DFT results

- amorphous Hf83Lu17 oxide: r2SCAN meta-GGA (remark: a learned potential made the glass) static relative permittivity εr 17.5